Simulation summary

AlAgMo₃Nb₃ (space group R3, #146)
functional: GGA-PBEsol
volume per atom: 16 Å³/atom

NiCoIn₂Sb₂ (space group R3m, #160), -1% biaxial strain in the (10-10) plane
functional: N12
density of states within about 0.2 eV of the Fermi energy: 0.358 states/eV per atom
strain energy: 1.994 meV per atom
mean in-plane normal stress in the tension-positive convention: -1.624 GPa